First-principles data

tetragonal HgCd₂ in #139, (001) facet, 4.3 Å thick layer
functional: r²SCAN
workfunction: 4.3 eV

TaNb7 in I4/mmm, (100) surface, 11.6 Å film
functional: BEEF-vdW
workfunction: 4.7 eV

Mg2Si in Fm-3m, (311) surface, 17.2 Å film
functional: LDA
workfunction: 3.9 eV

Sr₂Ni₃, (110) surface slab, thickness of about 9 Å, with substitution of the outermost Sr by Ba
functional: vdW-DF2
workfunction: 2.9 eV

orthorhombic CoCuInBi in #26, (010) facet, 5.5 Å thick layer
functional: BEEF-vdW
workfunction: 4.5 eV

CaVGe3 in P63/mmc, (11-20) surface, 12.3 Å film
functional: GGA-PBEsol
workfunction: 4.5 eV

tetragonal Rh₃In in #139, (100) facet, 5.9 Å thick layer
functional: r2SCAN+SOC
workfunction: 4.8 eV

TiV₅, (110) surface slab, ~14 Å thick ({211} of the parent cubic lattice), outermost V replaced by Nb
functional: BEEF-vdW
workfunction: 3.9 eV

monoclinic RuAsSe in #14, (001) facet, 8.5 Å thick layer
functional: HSE06
remark: doubtful: a missing or small moment may come from starting with too little spin, or none
workfunction: 4.9 eV

tetragonal Zr₂O in #136, (001) facet, 8.1 Å thick layer
functional: LDA
workfunction: 3.6 eV

CsAgBiCl6 in C2, (100) surface, 3.6 Å film
functional: GGA-PBEsol
remark: doubtful: the cells may differ in a second way, such as a distortion that only some of them made, so their differences needn't come from the stated change
workfunction: 5.9 eV

tetragonal HfZr₂Zn₃ in #123, (110) facet, 4.6 Å thick layer
functional: r2SCAN+SOC
remark: doubtful: the cell's symmetry or starting geometry may have kept it from a lower structure
workfunction: 4.2 eV